Simulation summary

Q: What does PBEsol on r²SCAN geometries give for La migration by the vacancy mechanism in NiAl [Pm-3m] (on Ni's site, paired with a vacancy of Ni, rich limits set by the pure elements or spontaneous vacancies, ignoring other compounds) (remark: the same calculation in r2SCAN missed its lab check; may not be converged with the cell's size; diffusion in real samples may be far faster)?
A: The activation energy for diffusion including vacancy formation in the nickel-rich limit is 2.44 eV and the activation energy for diffusion including vacancy formation in the aluminum-rich limit is 1.32 eV.

Task: estimate the r2SCAN result for vacancy-mediated Re diffusion in niobium trialuminide (NbAl3) [I4/mmm, tetragonal] (starting pair Re_Al–V_Al, lowest pair with Re at Nb's site, elemental or spontaneous-vacancy rich limits, no competing compounds) (remark: this method missed its lab check; an upper bound; diffusion in real samples may be far faster).
Answer: activation energy for diffusion including vacancy formation in the niobium-rich limit 2.56 eV and activation energy for diffusion including vacancy formation in the aluminum-rich limit 3.20 eV